Simulation summary

[DFT-r2SCAN] CoPt2Cu [P4/mmm]: lattice constant a = 2.720 Å, c lattice constant = 7.244 Å, ρ = 15.89 g/cm³, mean nearest-neighbor separation = 2.634 Å
[r2SCAN+D4] magnesium telluride [R3m, no. 160] (remark: without LO-TO splitting): highest optical phonon frequency at Γ = 282 cm-1
[DFT-PBEsol] Tl2LaAcSeS3 [Pm, no. 6]: harmonic mean of the directional hole effective masses = 0.376 m_e, Voigt–Reuss–Hill shear modulus = 20.62 GPa, Young's modulus (Voigt–Reuss–Hill average) = 53.05 GPa, max. Γ phonon freq. (computed cell) = 234.4 cm-1, mixing enthalpy with respect to P2/m AcLaTl2Se4 and P2/m AcLaTl2S4 = -1.117 meV/atom, VRH Poisson's ratio = 0.286
[DFT-r2SCAN] K2SF6 [Fm-3m, no. 225] (remark: doubtful): harmonic mean of the directional hole effective masses = 4.728 m_e
[DFT-HSE06] Sc2SnN [Immm]: formation energy from the elements = -0.70 eV atom⁻¹
[PET-OMAD-S (machine-learned potential)] AgSb3S6 [C2/m, no. 12] (remark: without LO-TO splitting): highest optical phonon frequency at Γ = 320 cm-1
[DFT-PBEsol] NaH3N3C3O3Cl [R3m]: elastic stiffness coefficient c33 = 10.35 GPa, elastic stiffness coefficient c44 = 0.75 GPa, VRH Poisson's ratio = 0.404
[HSE06+D3(BJ)] AgAuCl4 [C2/c], +2% biaxial strain in the (001) plane: calculated direct gap E_g,dir = 2.014 eV, E(ε) − E(0) = 0.943 meV/atom, mean biaxial stress (tension positive) = 0.298 GPa
[DFT-r2SCAN] La4P3Sb [Cmmm] (remark: without LO-TO splitting): highest optical phonon frequency at Γ = 255 cm-1
[TPSS] ZrMoGeS6 [P3m1]: N(E) within ~0.2 eV of E_F = 0.211 states/eV per atom
[DFT-r2SCAN] In5PAs4 [I-4m2], +2.4% biaxial strain in the (001) plane: atomic volume = 28.5 Å^3/atom
[DFT-r2SCAN] SrCs2Ge2Se2S2 [C2/m, no. 12]: ⟨d⟩ from the Ge site to its 3 NNs = 2.541 Å
[SCAN] Ag4TiY [Cmmm, no. 65], at the lattice parameters of YScAg4: N(E) within ~0.2 eV of E_F = 0.383 states/eV per atom, spin polarization near E_F = 1.29 %, highest spin moment of any atom = 1.010 μB
[DFT-r2SCAN] LuYPSbO8 [I-4m2, no. 119], at the lattice parameters of YLuPAsO8: low-frequency dielectric constant = 11.9
[DFT-PBEsol] Cs2Ge2BrCl5 [Cm]: atomic volume = 30.2 Å^3/atom
[DFT-r2SCAN] GaCu3 [Fm-3m, no. 225]: atomic volume = 12.2 Å^3/atom